Computed values

Task: estimate the r²SCAN+rVV10 result for an isolated Cu adatom at an Mg-alloyed close-packed step edge on Cu(100) (Mg in alternate edge sites) (remark: the adatom is metastable, as it's lower once it enters or rearranges the surface; the added element's arrangement is assumed).
Answer: first-neighbour Cu distance at the step foot 2.37 Å, QTAIM charge at the foot of the step -0.09 e and absolute value of the Hirshfeld magnetic moment at the step's foot 0.00 Bohr magnetons